Calculated properties

| Crystal | Space group | Case | Method | Remark | Result |
|---|---|---|---|---|---|
| initially clean α-MoO3(010) surface after adsorption of 5.4 HF molecules per nm² | - | 1.29 nm² cell | r2SCAN+rVV10 | a rebuilt layer, which a real surface needn't reach; the slab may be too thin | mean Bader charge (added H bonded to 1 O) 0.66 e; mean H-O bond length (added H bonded to 1 O) 1.000 Å |
| amorphous InGaZnO4 generated with a cooling rate of 3 K/ps | - | O atom (neighbours Ga at 1.87 Å (which has 4 O), Zn at 1.99 Å (4 O), In at 2.04 Å (5 O)), defect-free, quenched sample 2, 1 eV broadening, energy scale calibrated to ZnO's measured peak | r2SCAN with half a core hole | not checked against measurements; a learned potential made the glass | peak cross-section of the O K-edge absorption (1st of 2 peaks) 1.10 Mb; peak cross-section of the O K-edge absorption (2nd of 2 peaks) 0.48 Mb |
| amorphous SiO2 with 4.1 OH per nm² | - | reaction OH* + MeSO3H → O3SMe* + H2O (surface group's replacement), 1.45 nm² cell | transition-state theory on RPBE//r2SCAN+rVV10 | not checked against measurements; one patch of a glass that a learned potential made | log10 of the rate of crossing the barrier in s⁻¹ (from the gas at 1 Torr, per free site, 200 °C) -11.5; log10 of the rate of crossing the barrier in s⁻¹ (from the gas at 1 Torr, per free site, 300 °C) -9.7; log10 of the rate of crossing the barrier in s⁻¹ (from the gas at 1 Torr, per free site, 400 °C) -8.5; log10 of the rate constant of crossing the barrier in s⁻¹ (from the adsorbed state, 100 °C) -4.7; log10 of the rate constant of crossing the barrier in s⁻¹ (from the adsorbed state, 200 °C) -1.4; log10 of the rate constant of crossing the barrier in s⁻¹ (from the adsorbed state, 300 °C) 0.7 |
| aqueous [Ti(C5HF6O2)(OH)3(H2O)] complex | - | octahedral, singlet, ligand bound by 2 carbonyl O; ligand, in any protonation state: hexafluoroacetylacetonate | ωB97M-V/SMD//B3LYP-D4 with 12 explicit outer waters | - | total intrinsic atomic orbital charge on the outer waters 0.13 e |
| an isolated pair of neutral He and Au atoms | - | lowest electronic state found, relative to the separate atoms | scalar-relativistic Hartree-Fock | not checked against measurements | interaction energy (2.4 Å apart) 0.259 eV; interaction energy (2.6 Å apart) 0.157 eV; interaction energy (2.8 Å apart) 0.094 eV |
| otherwise clean Si(001) 2×1 surface with one Ge atom in the nearest equivalent outermost-layer site not bonded to the site | - | reaction SiH2Cl* → SiHCl* + H* (decomposition of an adsorbed fragment; the group's H moves to a surface Si atom that is three or more bonds from its site, and its Si atom bonds to a surface Ge atom that is two bonds from its site) at the two atoms of one dimer (Si-SiH2Cl and Si-Cl), 2.36 nm² cell | transition-state theory on r2SCAN+rVV10 | this method missed its lab check on barriers; a bare dimer is flat rather than buckled in some state; a spin crossing wasn't calculated; a structure isn't fully relaxed | log10 of the rate constant of crossing the barrier in s⁻¹ (400 °C) 7.1; log10 of the rate constant of crossing the barrier in s⁻¹ (600 °C) 8.5; log10 of the rate constant of crossing the barrier in s⁻¹ (800 °C) 9.3; log10 of the rate constant of crossing the barrier in s⁻¹ (1000 °C) 9.9 |
| the Al vacancy on Al-terminated CsCl-type OsAl(111) | - | ideal cut, lowest-energy termination | PBEsol + transition-state theory with r2SCAN vibrations | the same calculation in r2SCAN missed its lab check on pure metals' adatoms; its lowest form is Os vacancy plus Os on Al's site; this ideal face wouldn't be stable in equilibrium | log10 of the defect's own diffusion coefficient in cm²/s at 300 °C -18.6; log10 of the surface mass-transport diffusivity δD in cm³/s at 100 °C (stoichiometric crystal) -41.0; log10 of the surface mass-transport diffusivity δD in cm³/s at 300 °C (stoichiometric crystal) -30.9; log10 of the surface mass-transport diffusivity δD in cm³/s at 400 °C (stoichiometric crystal) -28.1 |
| adsorbed SiBr on the Si-terminated (111) surface of C54-phase TiSi2 at a preadsorbed Si coverage of 17.6 atoms nm⁻² | - | 1.36 nm² cell | r2SCAN+rVV10//rev-vdW-DF2 | the same calculation in rev-vdW-DF2 missed its lab check on clean surfaces; the surface itself rearranges; the layer rearranges into a lower form than its reference; the layer has a lower arrangement that the search missed; the search may have missed a lower arrangement of the layer | formation energy (against SiH4(g), HBr(g) and H2(g)) -1.70 eV; change in adsorption energy from the clean surface (positive if weaker) -0.72 eV |
| reactant complex of the gas-phase reaction HfCpCl3 + Si(NH2)(OSiH3)3 → Hf(NHSi(OSiH3)3)Cl3 + CpH | - | singlet; second reactant: a molecular model of an amino group on oxide; surface modeled: silicon oxynitride | PBE0-D3(BJ)//ωB97X-D3(BJ) | not checked against measurements | enthalpy at 298 K relative to the separated reactants -87.0 kJ/mol |
| the reaction OH* → H* + O* on Si-terminated Mo3Si(110) | - | - | harmonic transition-state theory on optB88-vdW//rev-vdW-DF2 | the same calculation in rev-vdW-DF2 missed its lab check on barriers | log10 of the forward rate constant in s⁻¹ (200 °C) 2.8; log10 of the forward rate constant in s⁻¹ (300 °C) 4.5; log10 of the forward rate constant in s⁻¹ (400 °C) 5.7; log10 of the backward rate constant in s⁻¹ (300 °C, per site at unit coverages) 5.5 |
| amorphous ternary oxide containing indium and zinc in a mole ratio of 5 to 1 | - | O atom (bonded to 3 In; 2.45 Å from the defect) at an O vacancy (charge 0; the missing O was bonded to 4 In; nearest metals In at 1.8 Å, In at 2.0 Å, In at 2.8 Å, In at 2.8 Å and In at 3.7 Å) | DFT-r2SCAN | not checked against measurements; a learned potential made the glass; the structure isn't a minimum in HSE06; it may ionize in a larger cell; includes a lasting rearrangement of the glass; with the core hole its sign may differ | initial-state O 1s binding-energy shift (relative to its element's mean in the defect-free film) -0.06 eV; initial-state O 1s binding-energy shift (relative to the same atom without the defect) -0.10 eV |
| ScAl | Pm-3m | H trapped at a vacancy of Sc | DFT-r2SCAN | not checked against measurements | log10 of the vacancies per host atom needed to trap half of the H (100 °C) -2.1; log10 of the vacancies per host atom needed to trap half of the H (400 °C) -1.5; log10 of the vacancies per host atom needed to trap half of the H (800 °C) -1.2 |